Simulation summary

| Crystal | Case | Functional | net Bader charge on O in the ground state [e] | Defect-induced change in the Bader charge on oxygen [e] |
|---|---|---|---|---|
| low quartz (silicon dioxide) | H–Ga defect pair (Hᵢ–Ga_Si), charge 0, atom: O with 1 Si at 1.59 Å and 1 Ga at 1.77 Å, 1.8 Å from the defect | r²SCAN | -1.48 | 0.15 |